Computed values

orthorhombic ordered Si0.25Ge0.75 (space group Cmcm)
functional: GFN1-xTB (tight binding)
lowest ω_opt(Γ) (< 0 if imaginary): 47.15 cm-1

zinc-blende iron mononitride, +1.2% isotropic strain within the (001) plane
functional: GGA-PBEsol
lowest ω_opt(Γ) (< 0 if imaginary): 652.1 cm-1

rhombohedral Li16OP8Ta2 (space group R-3)
functional: MACE-MPA-0 (machine-learned potential)
lowest ω_opt(Γ) (< 0 if imaginary): 72.46 cm-1

cubic ordered Mg0.75Zn0.25O (space group Pm-3m), at 5 GPa
functional: GGA-PBEsol
lowest ω_opt(Γ) (< 0 if imaginary): 187.0 cm-1
average high-frequency dielectric constant: 3.658